Calculated properties

TaTiN2 (P-62m) by PBEsol+DMFT -> largest long-lived d-shell local moment in the paramagnetic state 0.164 μB, highest instantaneous on-site magnetic moment of the d electrons 1.435 μB, quasiparticle mass renormalization 1.105
HfNbBN (R3m) by GAM -> volume 12 Å³/atom
Zn₃GaAlSe₆ (R3m, no. 160) by DFT (LDA) -> theoretical electronic band gap 0.0 eV
AgAl₃Sb₂Te₂ (P4̄m2, no. 115) by DFT-r2SCAN -> theoretical minimum direct energy gap 1.248 eV